Within DFT (r2SCAN), monoclinic Pt₃Si is found to have a phonon cutoff energy of 51 meV.
PdTe₂ in P-3m1, #164 was studied in PBEsol + spin-orbit coupling, where its phonon cutoff energy equals 23 meV.
Within DFT (r2SCAN), Cu₄ScSi₂ in P4₂/mnm, #136 is found to have a phonon cutoff energy of 48 meV.
Al₂Hf₆N in Fm-3m, #225 was studied in DFT (r2SCAN), where its phonon cutoff energy equals 62 meV.
Pd₃S in Cmcm, #63 was studied in DFT (r2SCAN), where its phonon cutoff energy equals 47 meV.
Within PBEsol on HSE06 bands + spin-orbit coupling, p-type carriers in orthorhombic Sb₂Se₃ is found to have a phonon cutoff energy of 28 meV.
Within PBEsol + spin-orbit coupling, HfZrAl4 in F-43m is found to have a phonon cutoff energy of 61 meV.
A15 OsMo₃ was studied in DFT (r2SCAN), where its phonon cutoff energy equals 35 meV.
OsDyB₂ in Pnma, #62 was studied in DFT (r2SCAN), where its phonon cutoff energy equals 94 meV.
Pd₃RhZr₈ in P4/mmm, #123 was studied in DFT (r2SCAN), where its phonon cutoff energy equals 29 meV.
Within DFT (r2SCAN), ZrSiS in P4/nmm, #129 is found to have a phonon cutoff energy of 49 meV.
Within DFT (r2SCAN), B2 NiAl in Pm-3m is found to have a phonon cutoff energy of 47 meV.
Within DFT (r2SCAN), rock-salt HfN in Fm-3m is found to have a phonon cutoff energy of 66 meV.
Ga₃Rh in Cmcm, #63 was studied in DFT (r2SCAN), where its phonon cutoff energy equals 29 meV.
CaGaSn in P63/mmc was studied in PBEsol + spin-orbit coupling, where its phonon cutoff energy equals 28 meV.
Within DFT (r2SCAN), cubic Laves phase Rh₂Ca is found to have a phonon cutoff energy of 32 meV.
Within DFT (r2SCAN), RhHo₂Si₃ in P6₃/mmc, #194 is found to have a phonon cutoff energy of 58 meV.
Within DFT (r2SCAN), Mg2Ni3P in R-3m is found to have a phonon cutoff energy of 49 meV.
Within PBEsol + spin-orbit coupling, shandite-type Tl₂Rh₃S₂ is found to have a phonon cutoff energy of 50 meV.
Sc2AsS in R-3m was studied in DFT (r2SCAN), where its phonon cutoff energy equals 37 meV.
Within PBEsol + spin-orbit coupling, PtBiSe in P2₁3, #198 is found to have a phonon cutoff energy of 22 meV.
Ru₂CsAs₂ in I4/mmm, #139 was studied in DFT (r2SCAN), where its phonon cutoff energy equals 35 meV.
Within DFT (r2SCAN), Ni₂ErP₂ in I4/mmm, #139 is found to have a phonon cutoff energy of 52 meV.
GaCuPtNi in Pmmm, #47 was studied in PBEsol + spin-orbit coupling, where its phonon cutoff energy equals 32 meV.